Computed values

Within DFT (r2SCAN), an O atom (bonded to 2 In and 1 Ga; 2.80 Å from the defect) at interstitial H (charge -1; as H on metal; nearest metals Ga at 1.8 Å, In at 2.0 Å, Ga at 2.9 Å, In at 2.9 Å and In at 3.0 Å) in amorphous InGaZnO4 (remark: such values missed their lab check; a learned potential made the glass; usually not the lowest form at this charge) is found to have a ¹⁷O quadrupolar coupling constant C_Q of 5.13 MHz and an asymmetry parameter of the nuclear quadrupole interaction of 0.32.